According to HSE06, a (101̄1)-oriented film of AlB₂ (slab thickness of about 10 Å) (remark: doubtful) has a work function of 4.30 eV.

According to HSE06, the (100) surface of RbK2PtO4 [I-4m2] (6.3 Å film) (remark: doubtful: it includes the strain energy of another functional's geometry) has a surface energy of 0.41 J/m2.

At the HSEsol level, SSeSnTe₄Zr₂ [Cm] shows a computed band gap of 0.00 eV.

At the PBEsol level, Ag2Cu5 [R-3m] (remark: without LO-TO splitting) shows a highest zone-center phonon of 259 cm-1.

According to HSE06+D3, a nanosheet of I₆Mg₂Sr [C2/m] (1 monolayer) has a cleavage energy of 0.12 J/m2.

At the r2SCAN level, CdPb₃Zr₅ [P6₃/mcm] shows a lattice constant a of 8.879 Å and a lattice constant c of 5.999 Å.

At the r2SCAN level, an ordered Cd₀.₂₅Hg₀.₇₅Se₀.₅Te₀.₅(112̄0) slab [R3m] (8.9 Å thick layer) shows a mean distance to the nearest neighbour of 2.672 Å, a distance between the film's outermost nuclei of 7.706 Å and a shortest distance between two atoms of 2.584 Å.

At the PET-OMAD-S (machine-learned potential) level, LaRh6Sn4 [P-6m2] shows a formation energy of -0.57 eV/atom.

According to r2SCAN, S substituting for O (site 4 of 6) in RbMnO2 [P-1] (1 in 12) (remark: not the ground state) has a lattice constant a of 6.681 Å, a lattice constant b of 7.991 Å, a lattice constant c of 8.584 Å, a mean distance from the doped site to its 2 nearest neighbours of 2.310 Å and a change in volume per atom of 5.817 %.

According to r²SCAN+SOC, the point defect Hg_Cd in wurtz-stannite CdCu₂Se₄Si (1 in every 4 substituted) has a substitution energy of 0.92 eV.

According to vdW-DF3-opt2, the neutral point defect V_Se (next to 1 Cd and 5 Sn) in CdSe₅Sn₄ [I4] (30-atom simulation cell, with respect to the elemental phases) (remark: doubtful: it includes the strain energy of another functional's geometry) has a formation energy of 1.64 eV.

At the r2SCAN level, ordered Cd₀.₂₅Hg₀.₇₅Se₀.₅S₀.₅ [Cmm2] shows a volume of 27.7 Å³/atom.

At the HSE06 level, an AuPd₈Sn₂(001) slab [C2/m] (12.1 Å thick layer) shows a density of states within about 0.2 eV of the Fermi level of 0.339 states/eV per atom.

At the PBE0+SOC level, AlGa₂NP₂ [Cm] shows a computed widest gap near the Fermi level of 1.353 eV and a computed gap between filled and empty levels of 1.353 eV.

At the r2SCAN level, B₃N₆NaPb₂Sr₂ [Fmmm] shows a density of 5.615 g/cm³, a mean distance to the nearest neighbour of 1.811 Å, a lattice constant a of 7.563 Å, a lattice constant b of 10.63 Å, a lattice constant c of 10.73 Å and a mean distance from Sr to its 6 nearest neighbours of 2.696 Å.

According to BEEF-vdW, the point defect Au_Cd (site 1 of 5) in Cd₅Se₆Zn [P1] (1 in every 10 substituted) (remark: doubtful: it includes the strain energy of another functional's geometry) has a substitution energy of 2.10 eV.